Calculated properties

1. tantalum metal (Ta) (space group Im-3m), coherent twin boundary with (112) as the twin plane, laterally displaced from the ideal structure: LDA on r2SCAN geometries (remark: not checked against measurements) fault energy 280 mJ/m²
2. zinc(II) oxide (ZnO) (space group P63mc), I2-type BSF on (0001), n-type, carrier concentration 10×10²⁰ cm⁻³: DFT (r2SCAN) (remark: not checked against measurements) fault energy 57.7 mJ/m²
3. aluminum nitride (AlN) (space group P63mc), I2-type BSF on (0001), p = 10×10²⁰ cm⁻³: HSE06 on r2SCAN geometries (remark: not checked against measurements; the cell has little or no gap) fault energy 233 mJ/m²
4. Ru (space group P63/mmc), I2 stacking fault on (0001), under 3% compressive strain along the plane's normal, counting the work against that constant stress: LDA on r2SCAN geometries (remark: not checked against measurements) fault energy 837 mJ/m²
5. aluminum (Al) (space group Fm-3m), hexagonal stacking inclusion, four layers thick, on (111), both boundaries taken together: RPBE on r2SCAN geometries (remark: not checked against measurements) fault energy 267 mJ/m²
6. WSi2 (space group I4/mmm), stacking fault on (110), with a shift of 1/4[1-11]: PBEsol on r2SCAN geometries (remark: the same calculation in r2SCAN missed its lab check) fault energy 472 mJ/m²
7. SiC (space group P63mc), I1 stacking fault on (0001): HSE06 on r2SCAN geometries (remark: not checked against measurements) fault energy -22.8 mJ/m²
8. GaSb (space group F-43m), inclusion of four hexagonally stacked layers on (111), both faces together: HSE06 on r2SCAN geometries (remark: not checked against measurements) fault energy 88.6 mJ/m²